According to revPBE, a film with its surfaces parallel to the (0001) planes of Re₃Ni (~9 Å thick, outermost Ni replaced by Pt) has a DOS near E_F (about ±0.2 eV) of 0.591 states/eV per atom.
According to DFT (PBEsol), the (11-20) surface plane of MnCu (R-3m, No. 166) (t_film = 9.0 Å) (remark: not the ground state) has a DOS near E_F (about ±0.2 eV) of 0.866 states/eV per atom, a DOS spin polarization near E_F of -46.49 % and a maximum local spin moment of 3.914 Bohr magnetons.
At the BLYP level, the (010) surface plane of FeNiB₂ (Pmn2₁, No. 31) (t_film = 10.2 Å) shows a DOS near E_F (about ±0.2 eV) of 0.912 states/eV per atom.
At the r2SCAN meta-GGA level, RuCoNiAl (F-43m, No. 216) shows a DOS near E_F (about ±0.2 eV) of 0.701 states/eV per atom, a mean Fermi speed of 2.501 10⁵ m/s, a DOS spin polarization near E_F of -38.76 % and a maximum local spin moment of 1.531 Bohr magnetons.
According to DFT (PBEsol), the (10-10) surface plane of PdTe₂ (P-3m1, No. 164) (t_film = 7.0 Å) has a DOS near E_F (about ±0.2 eV) of 0.249 states/eV per atom.
According to r2SCAN meta-GGA, the (001) surface plane of AgAl₅ (P2/m, No. 10) (t_film = 13.9 Å) has a DOS near E_F (about ±0.2 eV) of 0.405 states/eV per atom.
At the DFT (PBE) level, the (100) surface plane of ε-Au₃In (t_film = 4.7 Å) shows a DOS near E_F (about ±0.2 eV) of 0.370 states/eV per atom.
According to DFT (PBEsol), the (100) surface plane of B31 RhGe (t_film = 8.5 Å) has a DOS near E_F (about ±0.2 eV) of 0.665 states/eV per atom.
According to DFT (PBEsol), the (11-20) surface plane of hexagonal close-packed Lu (t_film = 5.2 Å) has a DOS near E_F (about ±0.2 eV) of 1.834 states/eV per atom.
According to DFT (PBE), the (11-20) surface plane of WCr₂P₃ (P-6m2, No. 187) (t_film = 7.8 Å) (remark: doubtful) has a DOS near E_F (about ±0.2 eV) of 1.132 states/eV per atom.
At the r2SCAN meta-GGA level, the (100) surface plane of FePd₂Ni₄ (C2/m, No. 12) (t_film = 4.2 Å) shows a DOS near E_F (about ±0.2 eV) of 0.942 states/eV per atom, a DOS spin polarization near E_F of -68.20 % and a maximum local spin moment of 3.226 Bohr magnetons.
At the vdW-DF-cx level, the (11-20) surface plane of ordered Zr₀.₅Ti₀.₅N (P-6m2, No. 187) (t_film = 4.6 Å) shows a DOS near E_F (about ±0.2 eV) of 0.664 states/eV per atom.